According to HSE06, an added Al atom (bonded to 3 N at 1.75 to 1.81 Å; 1.8 Å into the amorphous Si3N4 from the interface) at a Si dangling bond (backed by three N) with Al in place of the Si (charge 0; 1.8 Å into the amorphous Si3N4 from the interface) in a stack of SiO$_{2}$ film on Si$_{3}$N$_{4}$ (remark: one small model of the interface) has an Al IAO charge (ground state) of 1.26 e. According to HSE06, an Al atom (bonded to 4 O at 1.74 to 1.80 Å; 4.0 Å from the defect's centre; 4.9 Å into the amorphous Al2O3 from the interface) at an O vacancy with added H (charge +3; 4.7 Å into the amorphous Al2O3 from the interface) in a stack of a-Al$_{2}$O$_{3}$/a-In$_{3}$GaZn$_{2}$O$_{8}$ stack (remark: one small model of the interface; includes a wider rearrangement of the stack; atoms move off their sites; the passivant doesn't stay bonded at the defect) has an Al IAO charge (ground state) of 1.41 e.